[r2SCAN+SOC] MoTa2Ti (Immm, orthorhombic): density of states within about 0.2 eV of the Fermi energy = 1.064 states/eV per atom, mean Fermi velocity ⟨vF⟩ = 3.817 10⁵ m/s
[TM] GaRu2W (P4/mmm, tetragonal), (110) slab, 8.4 Å thick: density of states within about 0.2 eV of the Fermi energy = 0.738 states/eV per atom
[HSE06] FePt2Au (R-3m) (remark: doubtful: the run may have ended in a false, metastable or unconverged electronic or spin state): density of states within about 0.2 eV of the Fermi energy = 0.459 states/eV per atom, electron spin polarization in an energy window around EF = -41.44 %, maximum local spin moment = 3.519 μB
[r2SCAN+rVV10] chromium metal (Im-3m, cubic): density of states within about 0.2 eV of the Fermi energy = 0.599 states/eV per atom, mean Fermi velocity ⟨vF⟩ = 5.658 10⁵ m/s
[MS0] CaC2-type yttrium dicarbide: density of states within about 0.2 eV of the Fermi energy = 0.242 states/eV per atom, mean Fermi velocity ⟨vF⟩ = 9.648 10⁵ m/s
[HSE06] Pt3Hf2 (I4/mmm, tetragonal), (001) slab, 7.3 Å thick (remark: doubtful): density of states within about 0.2 eV of the Fermi energy = 0.678 states/eV per atom
[HSE03+SOC] AuMoZr2 (P4/mmm, tetragonal): density of states within about 0.2 eV of the Fermi energy = 0.650 states/eV per atom, mean Fermi velocity ⟨vF⟩ = 4.380 10⁵ m/s
[PBEsol+SOC] CoMnGe (P63/mmc, hexagonal), (10-10) slab, 3.5 Å thick: density of states within about 0.2 eV of the Fermi energy = 1.053 states/eV per atom, maximum local spin moment = 2.907 μB, maximum absolute local orbital moment = 0.062 μB
[HSE06] AgMgF4 (P21/c, monoclinic), (001) slab, 8.1 Å thick: density of states within about 0.2 eV of the Fermi energy = 0.407 states/eV per atom
[PBEsol] AgCo (P3m1, trigonal), (11-20) slab, 4.0 Å thick: density of states within about 0.2 eV of the Fermi energy = 0.814 states/eV per atom, maximum local spin moment = 1.936 μB
[PBEsol] TiCeGe (P4/nmm, tetragonal), (100) slab, 10.0 Å thick: density of states within about 0.2 eV of the Fermi energy = 2.551 states/eV per atom, electron spin polarization in an energy window around EF = 49.15 %, maximum local spin moment = 0.902 μB
[rMS-RPBEl] Cu2LiSi (Fm-3m, cubic), (110) slab, 6.0 Å thick: density of states within about 0.2 eV of the Fermi energy = 0.408 states/eV per atom
[r2SCAN] Sn2Rh2Sr (I4/mmm, tetragonal), (101) slab, 12.3 Å thick: density of states within about 0.2 eV of the Fermi energy = 0.618 states/eV per atom
[vdW-DF2] Pb2Ti6O (P-3m1, trigonal), (10-10) slab, 5.1 Å thick: density of states within about 0.2 eV of the Fermi energy = 1.426 states/eV per atom
[HSE06] TaNbW2 (Fm-3m), (110) surface, 11.3 Å film: density of states within about 0.2 eV of the Fermi energy = 0.662 states/eV per atom
[PBEsol] thallium nickelate (Pnma, orthorhombic), (001) slab, 5.2 Å thick: density of states within about 0.2 eV of the Fermi energy = 0.389 states/eV per atom, electron spin polarization in an energy window around EF = 35.46 %, maximum local spin moment = 0.610 μB
[LDA] Zr2O, (010) film, about 8 Å thick: density of states within about 0.2 eV of the Fermi energy = 1.202 states/eV per atom
[PBEsol] GaZn4Pt5 (P4/mmm, tetragonal), (101) slab, 8.4 Å thick (remark: doubtful: the cells may differ in a second way, such as a distortion that only some of them made, so their differences needn't come from the stated change): density of states within about 0.2 eV of the Fermi energy = 0.287 states/eV per atom
[HSE06] Al2Au8Y (C2/m, monoclinic), (110) slab, 8.1 Å thick: density of states within about 0.2 eV of the Fermi energy = 0.265 states/eV per atom
[PBEsol] Ru2PtAl3, (101) film, about 11 Å thick ({310} on the underlying cubic axes): density of states within about 0.2 eV of the Fermi energy = 0.517 states/eV per atom
[r2SCAN] ZrTi2Ni9 (R-3m), (0001) surface, 18.7 Å film: density of states within about 0.2 eV of the Fermi energy = 0.362 states/eV per atom
[LDA] TiHf2Te6 (C2/m, monoclinic), sheet, 2L: density of states within about 0.2 eV of the Fermi energy = 0.348 states/eV per atom
[HISS+SOC] PtZr2Si2 (P4/mbm, tetragonal), (100) slab, 9.5 Å thick: density of states within about 0.2 eV of the Fermi energy = 0.337 states/eV per atom
[rev-vdW-DF2] CuRu6Ta5 (Immm, orthorhombic), (001) slab, 19.7 Å thick: density of states within about 0.2 eV of the Fermi energy = 0.569 states/eV per atom